Computed values

Compound & Symmetry & Method & Result \\
\hline
B2 HfCo & Pm-3m & r2SCANh & Hf spin moment 0.27 μB; Co spin moment 1.65 μB \\
C15 HfCo2 & Fd-3m, cubic & rVV10 & Hf spin moment 0.00 μB; Co spin moment 0.00 μB \\
C15 HfZn2 & Fd-3m, cubic & rVV10 & Hf spin moment 0.32 μB \\
C14 HfMn2 & - & PBE0 & Hf spin moment 0.48 μB; Mn spin moment 4.12 μB \\